Computed values

When the reaction HfCl4 → HfCl3* + Cl* at a full inhibitor layer of 1,2-ethanedithiol (bound by ethanedithiol → C2H5S2* + ½ H2; 3.4 per nm²), less one molecule per cell, on W (110), bare (1.48 nm² surface unit cell) is calculated with optB88-vdW//r²SCAN+rVV10 (remark: not checked against measurements; an unconfirmed saddle), the E_TS − E(separated reactants) is -1.97 eV, the transition-state energy relative to the adsorbed state is 0.33 eV and the TS energy on the inhibited surface relative to that on the uninhibited surface, each at its best site is 0.47 eV.
We ran rev-vdW-DF2//r²SCAN+rVV10 on the reaction [C2H3O2]* + RuCpEt(CO)2 → [C2H3O2]Ru(C5H5)Et(CO)* + CO (RuCpEt(CO)2 = dicarbonyl(cyclopentadienyl)(ethyl)ruthenium) at a full inhibitor layer of acetic acid (bound by AcOH + OH* → C2H3O2* + H2O; 3.4 per nm²), less one molecule per cell, on non-crystalline SiO₂ with 4.1 surface OH groups per square nanometer (1.45 nm² surface unit cell) (remark: not checked against measurements; an unconfirmed saddle; one patch of a glass that a learned potential made; the slab has a lower form) and found that its E_TS − E(separated reactants) is 1.80 eV and its transition-state energy relative to the adsorbed state is 2.41 eV.
When the reaction HfCp(NMe2)3 → Hf(C5H5)(NMe2)2* + NMe2* (HfCp(NMe2)3 = (cyclopentadienyl)tris(dimethylamido)hafnium) on ruthenium (0001) surface with an ordered (2×2) oxygen adlayer in hcp hollows at 1/4 monolayer coverage (1.01 nm² surface unit cell) is calculated with optB88-vdW//r²SCAN+rVV10 (remark: r2SCAN+rVV10 missed its lab check on barriers; crowded by its periodic images), the E_TS − E(separated reactants) is -1.74 eV.
When the reaction [C6H6N]* + Ru(EtCp)2 → EtCp* + [C6H6N]Ru(EtCp) (Ru(EtCp)2 = bis(ethylcyclopentadienyl)ruthenium) at a full inhibitor layer of aniline (bound by aniline → C6H6N* + ½ H2; 3.9 per nm²) on Cu (100), bare (1.01 nm² surface unit cell) is calculated with rev-vdW-DF2//r²SCAN+rVV10 (remark: not checked against measurements; a higher saddle may lie on the way; a surface atom is drawn up, over an unknown barrier; an inhibitor lifts off the surface, over an unknown barrier; from a constrained structure, not a true saddle; the true top may be higher), the E_TS − E(separated reactants) is 3.43 eV.
We ran r²SCAN+rVV10 on the reaction O-H* + Hf(NMe2)4 → O-Hf(NMe2)3* + HNMe2 (Hf(NMe2)4 = tetrakis(dimethylamido)hafnium) at a full inhibitor layer of FC6H4NH2 (bound by FC6H4NH2 + OH* → C6H5NF* + H2O; 3.3 per nm²) on amorphous HfO2 with 6.7 OH per nm² (1.19 nm² cell) (remark: not checked against measurements; a surface atom is drawn up, over an unknown barrier; from a constrained structure, not a true saddle; one patch of a glass that a learned potential made; the inhibitors move aside, over an unknown barrier) and found that its E_TS − E(separated reactants) is 0.16 eV, its transition-state energy relative to the adsorbed state is 1.02 eV and its TS energy on the inhibited surface relative to that on the uninhibited surface, each at its best site is 2.21 eV.
When the reaction Cu(dmap)2 → Cu(dmap)* + dmap* (Cu(dmap)2 = bis(1-dimethylamino-2-propoxo)copper) on TiN (100), bare (1.78 nm² surface unit cell) is calculated with rev-vdW-DF2//r²SCAN+rVV10 (remark: r2SCAN+rVV10 missed its lab check on barriers; a higher saddle may lie on the way; a lower path may exist; a structure isn't fully relaxed), the E_TS − E(separated reactants) is -3.34 eV.
We ran rev-vdW-DF2//r²SCAN+rVV10 on the reaction O-H* + WCl5 → O-WCl4* + HCl at a full inhibitor layer of bis(dimethylamino)dimethylsilane (bound by SiMe2(NMe2)2 + H* → SiC4H12N* + C2H7N; 1.8 per nm²) on non-crystalline Al₂O₃ with 7.2 surface OH groups per square nanometer (1.11 nm² surface unit cell) (remark: not checked against measurements; one patch of a glass that a learned potential made; the slab has a lower form; the top may be a constrained point on the way into the layer) and found that its E_TS − E(separated reactants) is -0.22 eV and its TS energy on the inhibited surface relative to that on the uninhibited surface, each at its best site is 0.99 eV.
When the reaction Ru(EtCp)2 → Ru(EtCp)* + EtCp* (Ru(EtCp)2 = bis(ethylcyclopentadienyl)ruthenium) on Rh (111), bare (0.99 nm² surface unit cell) is calculated with rev-vdW-DF2//r²SCAN+rVV10 (remark: r2SCAN+rVV10 missed its lab check on barriers; a higher saddle may lie on the way; crowded by its periodic images; its electronic state is in doubt; r2SCAN+rVV10's magnetism here may be an artefact), the E_TS − E(separated reactants) is -2.09 eV.
We ran ωB97M-V//r²SCAN+rVV10 on the reaction MoH2(C5H5)* + H2 → MoH3* + CpH on amorphous Si3N4 with 4.3 NH2 and 4.3 NH per nm², carrying the product of N-H* + MoCp2H2 → N-MoH2(C5H5)* + CpH (1.16 nm² surface unit cell) (remark: not checked against measurements; a lower path may exist; its edge-sharing tetrahedra may be unusually reactive; one patch of a glass that a learned potential made; the slab has a lower form) and found that its E_TS − E(separated reactants) is 0.66 eV.
We ran r²SCAN+rVV10 on the reaction Ru(EtCp)2 → C14H17Ru* + H* (by C-H scission; Ru(EtCp)2 = bis(ethylcyclopentadienyl)ruthenium) at a full inhibitor layer of butanethiol (bound by BuSH → C4H9S* + ½ H2; 6.5 per nm²), less one molecule per cell, on NiAl (110), bare (0.92 nm² surface unit cell) (remark: not checked against measurements; a higher saddle may lie on the way; a lower path may exist; the reference layer relaxed to a lower form) and found that its E_TS − E(separated reactants) is 3.10 eV, its transition-state energy relative to the adsorbed state is 3.86 eV and its TS energy on the inhibited surface relative to that on the uninhibited surface, each at its best site is 3.26 eV.
We ran rev-vdW-DF2//r²SCAN+rVV10 on the reaction O-[C3H9Si]* + Ru(EtCp)2 → O-Ru(EtCp)* + [C3H9Si]EtCp (Ru(EtCp)2 = bis(ethylcyclopentadienyl)ruthenium) at a full inhibitor layer of (dimethylamino)trimethylsilane (bound by SiMe3(NMe2) + H* → SiC3H9* + C2H7N; 2.8 per nm²) on wurtzite CoO(0001) with 5.7 bridging OH per nm² (a model of cobalt's native oxide) (1.40 nm² cell) (remark: not checked against measurements; from a constrained structure, not a true saddle; this method nearly closes the oxide's gap) and found that its E_TS − E(separated reactants) is 5.74 eV and its transition-state energy relative to the adsorbed state is 6.29 eV.
When the reaction MoOF3* + H2 → MoHF3(OH)* on amorphous MoO3 with 4.1 OH per nm² (a model of molybdenum's native oxide), carrying the product of O-H* + MoOF4 → O-MoOF3* + HF (1.46 nm² cell) is calculated with optB88-vdW//r²SCAN+rVV10 (remark: not checked against measurements; from a constrained structure, not a true saddle; one patch of a glass that a learned potential made; the precursor's own reaction is doubtful), the E_TS − E(separated reactants) is 2.10 eV.